Simulation summary

BiSbSe4 (P-1) by HSE06+D3 (remark: doubtful) => excess enthalpy over a mechanical mixture of C2/m SbSe2 and C2/m BiSe2 1.031 meV per atom